Simulation summary

1. SrFeGe<sub>2</sub> (P2<sub>1</sub>/m): r²SCAN Sr 4d contribution to N(E<sub>F</sub>) in states per eV per Sr atom 0.21, Fe 3d contribution to N(E<sub>F</sub>) in states per eV per Fe atom 0.97, Ge 4s contribution to N(E<sub>F</sub>) in states per eV per Ge atom 0.026, Ge 4p contribution to N(E<sub>F</sub>) in states per eV per Ge atom 0.25
2. Sr<sub>2</sub>Pd<sub>4</sub>Ge<sub>3</sub>P (P-4m2): r²SCAN Sr 4d contribution to N(E<sub>F</sub>) in states per eV per Sr atom 0.36, Pd 4d contribution to N(E<sub>F</sub>) in states per eV per Pd atom 0.27, Ge 4s contribution to N(E<sub>F</sub>) in states per eV per Ge atom 0.047, Ge 4p contribution to N(E<sub>F</sub>) in states per eV per Ge atom 0.54, P 3p contribution to N(E<sub>F</sub>) in states per eV per P atom 0.29
3. Sc<sub>6</sub>TaO<sub>12</sub> (R-3): r²SCAN main component V<sub>zz</sub> of the EFG tensor at Sc -4.02 ×10²¹ V/m², scandium electric field gradient (EFG) asymmetry parameter 0.86, absolute value of the nuclear quadrupole coupling constant of scandium 21.4 MHz, highest nuclear quadrupole resonance frequency of scandium 4.22 MHz, main component V<sub>zz</sub> of the EFG tensor at Ta 20.3 ×10²¹ V/m², tantalum electric field gradient (EFG) asymmetry parameter 0.00
4. Ca<sub>2</sub>FeAl<sub>2</sub>HSi<sub>4</sub>BO<sub>16</sub> (P-1): HSE calculated energy band gap 4.02 eV
5. Hf<sub>4</sub>FeCo (I422): r²SCAN electronic DOS at the Fermi energy 0.74 per eV per atom
6. TlHgAuTe<sub>2</sub> (P2/c): r²SCAN+rVV10 density of states at the Fermi level with spin-orbit coupling 0.03 per eV per atom
7. BaAg<sub>8</sub>S<sub>5</sub> (P2<sub>1</sub>/m): r²SCAN with spin–orbit coupling energy separation of the spin-split valence bands 0.00 meV, spin-splitting coefficient α<sub>VB</sub> 0.00 eV Å, CB spin splitting 0.00 meV, spin-splitting coefficient α<sub>CB</sub> 0.00 eV Å
8. AuAlS<sub>2</sub> (Cc): r²SCAN shifted to the HSE06 gap refractive index for 589 nm light polarised parallel to the b-axis 2.58, principal refractive index at 589 nm (axis inclined 6° to c) 2.64, refractive index (589 nm, nearly ⊥ bc plane) 2.68